DFT results

Task: estimate the rev-vdW-DF2//r²SCAN+rVV10 result for C2H2 adsorbed on amorphous HfO2 with 6.7 OH per nm² (coverage 0.84 per nm², intact) (remark: not checked against measurements; one small patch, and a learned potential made the glass).
Answer: adsorption energy, negative when adsorption is favourable -0.47 eV

Q: What does DD-PBE0 on HSE06 geometries give for the complex formed by arsenic at a substitutional site and an interstitial nitrogen atom in Si (charge +1, spin 1/2, about C1 symmetry, nucleus: Si with 4 Si at 2.33 to 2.36 Å, 3.72 Å from the atom with the most spin, the higher in isotropic coupling's size of 2 such) (remark: this charge is never the stable one; the isotropic part lacks core polarization)?
A: The isotropic hyperfine interaction with the ²⁹Si nucleus is -22.1 MHz and the ²⁹Si anisotropic hyperfine parameter b (with A∥ = a + 2b) is -3.48 MHz.

Q: What does transition-state theory on r²SCAN+rVV10 give for the reaction N-H* + MoCl5 → N-MoCl4* + HCl at a full inhibitor layer of butylamine (bound by BuNH2 → C4H11N*; 1.7 per nm²), less one molecule per cell, on a-Si3N4 surface bearing 4.3 NH2 groups and 4.3 NH groups per nm² (surface cell area 1.16 nm², p = 10 Pa) (remark: not checked against measurements; its edge-sharing tetrahedra may be unusually reactive; one patch of a glass that a learned potential made; the separated products may be too high; the slab has a lower form; with estimated vibrations)?
A: The Ea for desorption of the gaseous product (Arrhenius, 400 °C) is 0.84 eV, the log10 A (s⁻¹) for desorption of the gaseous product at 400 °C is 16.0 and the log10 k_des (k_des in s⁻¹) for the gaseous product at 400 °C is 9.7.

Q: What does RPBE on rescaled r²SCAN geometries give for a free-standing 1.41 nm thick (10-10) film of Ru (P63/mmc) (12 atomic layers, both faces Ru-terminated and cut 0.78 Å above the next layer) (remark: this method missed its lab check on elements' work functions)?
A: The WF is 4.60 eV.

Task: estimate the ωB97M-V//ωB97X-D3(BJ) result for the gas-phase dissociative ionization e⁻ + InMe2(OAc) → InMe(OAc) + CH3⁺ + 2 e⁻ (remark: not checked against measurements).
Answer: Eth (thermochemical, 0 K) 12.55 eV

Task: estimate the DD-PBE0 on HSE06 geometries result for the complex formed by an aluminum atom occupying a gallium lattice site and a gallium-site vacancy in Ga1 In1 O4 Zn1 (P2/m, #10) (Ga and Zn ordered in rows, charge -2, spin 1/2, about Cs symmetry, nucleus: Al with 5 O at 1.81 to 1.91 Å, part of the defect, 1.83 Å from the atom with the most spin).
Answer: ∫(ρ↑ − ρ↓) dV over the atom's Voronoi cell -0.013 electrons

Q: What does rev-vdW-DF2 give for atomic C adlayer on Al-terminated NiAl(100) (slab cell with a surface area of 1.0 nm²)?
A: The work function Φ at 8.0 nm⁻² is 4.32 eV, the mean atoms-in-molecules (Bader) net charge per adsorbate at 8.0 per square nanometre is -2.57 e, the work function Φ at 12.1 nm⁻² is 4.26 eV and the mean atoms-in-molecules (Bader) net charge per adsorbate at 12.1 per square nanometre is -2.23 e.

Q: What does RPBE//r²SCAN+rVV10 give for the reaction O-Sn(NMe2)3* + OH → O-Sn(NMe2)2(OH)* + NMe2 (ligand's substitution by a radical; following O-H* + Sn(NMe2)4 → O-Sn(NMe2)3* + HNMe2; the grafted Sn is bonded to one O of the surface) on SiO2(101) surface (α-cristobalite) bearing 4.9 OH/nm² as single silanols (in-plane supercell area 1.63 nm²) (remark: not checked against measurements; the saddle may be that of another motion)?
A: The TS energy vs. separated reactants is -1.35 eV and the reverse activation energy from the adsorbed products is 0.46 eV.